Computed values

The initial uptake of bis(ethylcyclopentadienyl)ruthenium with no inhibitor on bare Co(0001) versus methylated amorphous SiO2 (a model of SiOCH), with 2.8 Si-CH3 and 1.4 OH per nm² (precursor at 10 Pa) was studied in transition-state theory on rev-vdW-DF2//r2SCAN+rVV10 (no better than guessing on published processes) (remark: this method missed its lab check on sticking probabilities; first steps on ideal surfaces, not a film's selectivity; one patch of a glass that a learned potential made; the slab may have a lower form; this approach missed its lab check on selectivity; uptake on Co(0001) may be too high; uptake on SiOCH may be too high), where its log10 of the ratio of the uptake rate on Co(0001) to that on SiOCH at 250 °C equals 16.6 and its log10 of the ratio of the uptake rate on Co(0001) to that on SiOCH at 350 °C equals 13.3.